Computed values

We ran r²SCAN+D3(BJ) on a neutral missing sulfur atom (v_S) (site 5 of 9) in trigonal Hf4ZrS9Te in #156 (supercell of 45 atoms) and found that its mean density of states in a window of roughly ±0.4 eV centred on EF is 0.282 states/eV per atom.

When molybdenum substituting for vanadium (Mo_V) (13-fold site) in orthorhombic V2P in #62 (1 in every 16 substituted) is calculated with r²SCAN, the mean density of states in a window of roughly ±0.4 eV centred on EF is 0.766 states/eV per atom.

When trigonal La3Pd2NiSn3 in #157 is calculated with HSE06, the mean density of states in a window of roughly ±0.4 eV centred on EF is 0.267 states/eV per atom.

We ran TASK on platinum substituting for cobalt (Pt_Co) (site 2 of 3) in trigonal Co3Cu4Al in #156 (Pt doping level: 8.33%) and found that its mean density of states in a window of roughly ±0.4 eV centred on EF is 0.508 states/eV per atom, its spin polarization near EF is -52.90 %, its M_tot per cell is 21.11 μ_B and its largest single-site spin moment (m_max) is 1.969 μ_B.

We ran r²SCAN+rVV10 on a neutral Mg-on-Co antisite (site 3 of 4) in Mg3HfCo8 in P3m1 (36-atom cell) and found that its mean density of states in a window of roughly ±0.4 eV centred on EF is 0.771 states/eV per atom, its spin polarization near EF is -51.25 %, its M_tot per cell is 33.82 μ_B and its largest single-site spin moment (m_max) is 1.853 μ_B.

We ran r²SCAN on Ag3CuIn3 in P63/mmc (remark: doubtful) and found that its mean density of states in a window of roughly ±0.4 eV centred on EF is 0.315 states/eV per atom.

When Sc2CrIr5B2 in P4/mbm is calculated with r²SCAN+rVV10, the mean density of states in a window of roughly ±0.4 eV centred on EF is 0.340 states/eV per atom, the spin polarization near EF is 65.73 % and the largest single-site spin moment (m_max) is 2.780 μ_B.

When a neutral B interstitial in Mg3RhAl3Si2 in P31m (54-atom cell) is calculated with BEEF-vdW, the mean density of states in a window of roughly ±0.4 eV centred on EF is 0.304 states/eV per atom.

We ran LDA on trigonal Co2AlSi2 in #164 and found that its mean density of states in a window of roughly ±0.4 eV centred on EF is 0.335 states/eV per atom.

We ran PBEsol on monoclinic ZrTi2TaN4 in #10 and found that its mean density of states in a window of roughly ±0.4 eV centred on EF is 0.397 states/eV per atom.

When triclinic Ti2CN in #2 is calculated with HSE06, the mean density of states in a window of roughly ±0.4 eV centred on EF is 0.248 states/eV per atom.

When tantalum substituting for molybdenum (Ta_Mo) (8-fold site) in tetragonal Nb3WMo4 in #123 (Ta doping level: 25%) is calculated with r²SCAN, the mean density of states in a window of roughly ±0.4 eV centred on EF is 0.700 states/eV per atom.

We ran HSE06 on hafnium substituting for strontium (Hf_Sr) in hexagonal SrPdAu4 in #187 (1 in every 6 substituted) and found that its mean density of states in a window of roughly ±0.4 eV centred on EF is 0.310 states/eV per atom.

When a neutral H interstitial in Y8GeAs3Te3 in R-3m (30-atom cell) is calculated with MS1, the mean density of states in a window of roughly ±0.4 eV centred on EF is 0.383 states/eV per atom.

We ran rMS-RPBEl on cadmium substituting for nickel (Cd_Ni) in tetragonal Ni2B in #140 (1 in every 16 substituted) and found that its mean density of states in a window of roughly ±0.4 eV centred on EF is 0.587 states/eV per atom.

When orthorhombic Ca6AgGa5 in #65 is calculated with r²SCAN, the mean density of states in a window of roughly ±0.4 eV centred on EF is 0.469 states/eV per atom.